First-principles data

monoclinic ZrO2, Pb substitutional on Zr (PbZr), charge +1, spin 1/2, about C1 symmetry, nucleus: Zr with 7 O at 2.06 to 2.28 Å, 2.13 Å from the atom with the most spin; HSE06 (remark: the isotropic part lacks core polarization); ⁹¹Zr anisotropic hyperfine coupling constant b (A∥ = a + 2b): 0.43 MHz